Calculations on MgPdZr in P31m with mBEEF yield a near-Fermi-level density of states (DOS, window half-width ≈ 0.4 eV) of 0.809 states/eV per atom. Calculations on CoCu5Y6 in C2/m with AM05 yield a near-Fermi-level density of states (DOS, window half-width ≈ 0.4 eV) of 0.731 states/eV per atom. Calculations on tin on the aluminum site (SnAl) (site 2 of 4) in Al4Cu3Ti7 in P4mm (x_Sn = 25%) with DFT-LDA yield a near-Fermi-level density of states (DOS, window half-width ≈ 0.4 eV) of 1.024 states/eV per atom. With DFT (PBEsol), we obtain for copper on the palladium site (CuPd) in Ag2BaIn4Pd in R-3m (substituted fraction x = 1/4) a near-Fermi-level density of states (DOS, window half-width ≈ 0.4 eV) of 0.409 states/eV per atom. Calculations on AlOTi3 in Cmcm with HSE06 hybrid DFT yield a near-Fermi-level density of states (DOS, window half-width ≈ 0.4 eV) of 0.431 states/eV per atom. With DFT (PBEsol), we obtain for copper on the molybdenum site (CuMo) in Al5Mo in R-3c (substituted fraction x = 1/8) a near-Fermi-level density of states (DOS, window half-width ≈ 0.4 eV) of 0.314 states/eV per atom. Calculations on tin on the niobium site (SnNb) (site 1 of 2) in Mo4Nb2W in R3m (substituted fraction x = 1/8) with r2SCAN+SOC yield a near-Fermi-level density of states (DOS, window half-width ≈ 0.4 eV) of 0.518 states/eV per atom. With r2SCAN meta-GGA, we obtain for Ta substituting for Ti in Hf3TiC4 in C2/m (1 in 6) a near-Fermi-level density of states (DOS, window half-width ≈ 0.4 eV) of 0.139 states/eV per atom.